Calculated properties

HSE06 hybrid DFT run on EuGa2O(BO3)2 (space group C2) finished: calculated band gap = 2.03 eV
r2SCAN meta-GGA run on rhombohedral Na₄MgU₃N₈ (space group #166) finished: valence-band separation Ev1 − Ev2 = 0.00 eV